Computed values

Crystal  Symmetry  Case  Method  Remark  Result
BaYCuSe3  Cmcm, #63  Zr on the Y site (ZrY), in the growth that favours it most  r2SCAN+rVV10 with HSE06 band edges  further charges may be stable  formation energy E_f of the defect with charge +1 for a Fermi level at the top of the valence band -0.74 eV; formation energy E_f of the defect with charge 0 for a Fermi level at the top of the valence band 0.65 eV; formation energy E_f of the defect with charge -1 for a Fermi level at the top of the valence band 3.00 eV
β-SnB4O7  -  C on the O site (CO), site 4b at 0.22 0.87 0.27, in the growth that favours it most  r2SCAN with HSE06 band edges  further charges may be stable  formation energy E_f of the defect with charge 0 for a Fermi level at the top of the valence band 4.86 eV; formation energy E_f of the defect with charge -1 for a Fermi level at the top of the valence band 5.86 eV; formation energy E_f of the defect with charge -2 for a Fermi level at the top of the valence band 8.22 eV
BaZrN2  P4/nmm, #129  missing Ba atom (VBa), in the growth that favours it most  r2SCAN with HSE06 band edges  -  formation energy E_f of the defect with charge +2 for a Fermi level at the top of the valence band 3.12 eV; formation energy E_f of the defect with charge -2 for a Fermi level at the top of the valence band 5.14 eV
sulvanite-type Cu3VTe4  P-43m, #215  Sb on the Te site (Sb_Te), in the growth that favours it most  r2SCAN+rVV10 with HSE06 band edges  -  formation energy E_f of the defect with charge 0 for a Fermi level at the top of the valence band 1.35 eV; formation energy E_f of the defect with charge -1 for a Fermi level at the top of the valence band 1.52 eV